Hf3NiAu2Zn3 (P-62m) was studied in DFT (r2SCAN), where its mean Bader effective charge Q_B of Hf equals 1.74 e, its mean Bader effective charge Q_B of Ni equals -0.98 e, its mean Bader effective charge Q_B of Au equals -1.92 e and its mean Bader effective charge Q_B of Zn equals -0.13 e.

Tl2PdCl4 (P4/mmm) was studied in r2SCAN+rVV10, where its incompressibility equals 20 GPa.

Within r2SCAN+rVV10, monoclinic C16H12MnN8 (#15) is found to have a number of 3d electrons per manganese atom in filled states of 5.2, a Mn 3d-band center vs. VBM (occupied states) of -1.90 eV, a number of 2p electrons per carbon atom in filled states of 2.5, a C 2p-band center vs. VBM (occupied states) of -5.74 eV, a number of 2p electrons per nitrogen atom in filled states of 3.4 and a N 2p-band center vs. VBM (occupied states) of -4.72 eV.

tetragonal Cr2GePt9 (#123) was studied in DFT (r2SCAN), where its number of 4p electrons per germanium atom in filled states equals 2.6 and its occupied Ge 4p band center relative to the Fermi level equals -5.45 eV.

tetragonal AlHfIrRh (#119) was studied in DFT (r2SCAN), where its average interband ε₂ between 800 and 2500 nm equals 14.

Within r2SCAN+U, rhombohedral CaCu3O12V4 (#148) is found to have a bare plasma frequency ω_pl of 0.43 eV, a Fermi-surface rms average of v_F of 1.18 ×10⁵ m/s, a ρλ of 355 ×10⁻¹⁶ Ω m², a minimum plasma frequency of 0.42 eV, a maximum Drude plasma frequency of 0.45 eV and a ρλ product along the best axis of 353 ×10⁻¹⁶ Ω m².

cubic AgAlLaSc (#216) was studied in DFT (r2SCAN), where its interband imaginary permittivity ε″ at 0.5 eV equals 49, its interband imaginary permittivity ε″ at 0.75 eV equals 49, its interband imaginary permittivity ε″ at 1 eV equals 30, its interband imaginary permittivity ε″ at 1.25 eV equals 25, its interband imaginary permittivity ε″ at 1.5 eV equals 21 and its interband imaginary permittivity ε″ at 2 eV equals 12.

Within r2SCAN+U, Sr2CoScO6 (C2/m) is found to have a fraction of incident sunlight absorbed by an opaque specimen of 77 %, a visible transmittance T_vis at a film thickness of 10 nm of 58 % and an average interband ε₂ between 800 and 2500 nm of 3.3.

Mn3NiAl4 (Pmmm) was studied in DFT (r2SCAN), where its magnetic moment per atom equals 0.00 μB/atom.

tetragonal Be2Eu2GeO7 (#113) was studied in DFT (r2SCAN), where its density-of-states mass of conduction electrons equals 25 m_e, its electron effective density of states (Nc) at 300 K equals 3.1e+21 cm⁻³, its splitting between the lowest CB and the next like-spin CB equals 0.00 eV, its hole effective mass equals 30 m_e, its m*_DOS,h equals 15 m_e and its N_v at 300 K equals 1.5e+21 cm⁻³.

Within DFT (r2SCAN), monoclinic Ge2S3Sc6Sn (#12) is found to have an electric field gradient (EFG) V_zz at tin nuclei of -13.2 ×10²¹ V/m², a tin electric field gradient (EFG) asymmetry parameter of 0.91, an electric field gradient (EFG) V_zz at germanium nuclei of -2.70 ×10²¹ V/m², a germanium electric field gradient (EFG) asymmetry parameter of 0.80, a magnitude of C_Q(Ge) of 12.8 MHz and a highest NQR transition frequency for Ge of 2.02 MHz.

Within DFT (r2SCAN), hexagonal Cr4GaGeN2 (#187) is found to have an E_f of -0.41 eV per atom.